According to r²SCAN+rVV10//rev-vdW-DF2, the reaction CHCCHCCO* → CHCCHC* + CO* on Rh(100) (remark: the same calculation in rev-vdW-DF2 missed its lab check) has an activation barrier from the adsorbed reactant of 0.53 eV and an energy of the transition state relative to the gas-phase reactant of -5.98 eV.